{"compound": "WCl4", "space_group": "P-1", "method": "r²SCAN+U+rVV10", "average on-site force constant of W [N/m]": 293, "average on-site force constant of Cl [N/m]": 107}
{"compound": "AgMg2AlS4", "space_group": "I-42m", "method": "DFT-r2SCAN", "average on-site force constant of Ag [N/m]": 44, "average on-site force constant of Mg [N/m]": 110, "average on-site force constant of Al [N/m]": 210, "average on-site force constant of S [N/m]": 143}
{"compound": "LaO", "space_group": "No. 70", "method": "r²SCAN+rVV10", "average on-site force constant of La [N/m]": 150, "average on-site force constant of O [N/m]": 105}
{"compound": "Cu2HgSiTe2S2", "space_group": "C2", "method": "DFT-r2SCAN", "average on-site force constant of Cu [N/m]": 56, "average on-site force constant of Hg [N/m]": 61, "average on-site force constant of Si [N/m]": 212, "average on-site force constant of Te [N/m]": 131, "average on-site force constant of S [N/m]": 140}
{"compound": "MgAs2Se4", "space_group": "R-3m", "method": "r²SCAN+rVV10", "average on-site force constant of Mg [N/m]": 70, "average on-site force constant of As [N/m]": 82, "average on-site force constant of Se [N/m]": 83}
{"compound": "Pd3As2S8", "space_group": "No. 164", "method": "r²SCAN+rVV10", "average on-site force constant of Pd [N/m]": 209, "average on-site force constant of As [N/m]": 302, "average on-site force constant of S [N/m]": 153}
{"compound": "ScCuS2", "space_group": "No. 12", "method": "DFT-r2SCAN", "average on-site force constant of Cu [N/m]": 65, "average on-site force constant of Sc [N/m]": 125, "average on-site force constant of S [N/m]": 136}
{"compound": "CdKSb", "space_group": "No. 129", "method": "r²SCAN+rVV10", "average on-site force constant of K [N/m]": 29, "average on-site force constant of Cd [N/m]": 55, "average on-site force constant of Sb [N/m]": 74}
{"compound": "Ni9O10", "space_group": "No. 2", "method": "r²SCAN+U", "average on-site force constant of Ni [N/m]": 239, "average on-site force constant of O [N/m]": 184}
{"compound": "SrBaSiS4", "space_group": "No. 11", "method": "r²SCAN+rVV10", "average on-site force constant of Ba [N/m]": 63, "average on-site force constant of Sr [N/m]": 74, "average on-site force constant of Si [N/m]": 322, "average on-site force constant of S [N/m]": 131}
{"compound": "SrCaCoF7", "space_group": "Pnma", "method": "r²SCAN+U", "average on-site force constant of Sr [N/m]": 126, "average on-site force constant of Ca [N/m]": 140, "average on-site force constant of Co [N/m]": 374, "average on-site force constant of F [N/m]": 106}
{"compound": "AlMg22La6", "space_group": "No. 225", "method": "DFT-r2SCAN", "average on-site force constant of La [N/m]": 50, "average on-site force constant of Mg [N/m]": 54, "average on-site force constant of Al [N/m]": 44}
{"compound": "Al2Ca3As4", "space_group": "No. 15", "method": "DFT-r2SCAN", "average on-site force constant of Ca [N/m]": 67, "average on-site force constant of Al [N/m]": 144, "average on-site force constant of As [N/m]": 124}
{"compound": "ZnCuAgSiTe4", "space_group": "No. 82", "method": "r²SCAN+rVV10", "average on-site force constant of Ag [N/m]": 67, "average on-site force constant of Cu [N/m]": 75, "average on-site force constant of Zn [N/m]": 72, "average on-site force constant of Si [N/m]": 165, "average on-site force constant of Te [N/m]": 128}
{"compound": "Cd2CaSb2", "space_group": "No. 164", "method": "r²SCAN+rVV10", "average on-site force constant of Ca [N/m]": 49, "average on-site force constant of Cd [N/m]": 62, "average on-site force constant of Sb [N/m]": 97}
{"compound": "UCaBa2O6", "space_group": "No. 14", "method": "DFT-r2SCAN", "average on-site force constant of Ba [N/m]": 89, "average on-site force constant of Ca [N/m]": 150, "average on-site force constant of U [N/m]": 665, "average on-site force constant of O [N/m]": 135}
{"compound": "CaCrTeO6", "space_group": "P-31c", "method": "DFT-r2SCAN", "average on-site force constant of Ca [N/m]": 101, "average on-site force constant of Cr [N/m]": 450, "average on-site force constant of Te [N/m]": 723, "average on-site force constant of O [N/m]": 238}
{"compound": "VGaMg2O6", "space_group": "No. 146", "method": "DFT-r2SCAN", "average on-site force constant of Mg [N/m]": 180, "average on-site force constant of Ga [N/m]": 290, "average on-site force constant of V [N/m]": 520, "average on-site force constant of O [N/m]": 232}
{"compound": "SrNaAs", "space_group": "No. 189", "method": "r²SCAN+rVV10", "average on-site force constant of Na [N/m]": 44, "average on-site force constant of Sr [N/m]": 62, "average on-site force constant of As [N/m]": 71}
{"compound": "Sr2BaNa3Sb3", "space_group": "No. 38", "method": "r²SCAN+rVV10", "average on-site force constant of Na [N/m]": 35, "average on-site force constant of Ba [N/m]": 57, "average on-site force constant of Sr [N/m]": 51, "average on-site force constant of Sb [N/m]": 64}
{"compound": "wurtzite-derived BeSiN2", "method": "DFT-r2SCAN", "average on-site force constant of Be [N/m]": 214, "average on-site force constant of Si [N/m]": 592, "average on-site force constant of N [N/m]": 423}
{"compound": "Ba2TeSe", "space_group": "R-3m", "method": "r²SCAN+rVV10", "average on-site force constant of Ba [N/m]": 63, "average on-site force constant of Te [N/m]": 61, "average on-site force constant of Se [N/m]": 53}
{"compound": "SnGeSe4", "space_group": "No. 112", "method": "r²SCAN+rVV10", "average on-site force constant of Sn [N/m]": 187, "average on-site force constant of Ge [N/m]": 216, "average on-site force constant of Se [N/m]": 117}
{"compound": "Al2La2GeS8", "space_group": "No. 36", "method": "DFT-r2SCAN", "average on-site force constant of La [N/m]": 93, "average on-site force constant of Al [N/m]": 223, "average on-site force constant of Ge [N/m]": 251, "average on-site force constant of S [N/m]": 136}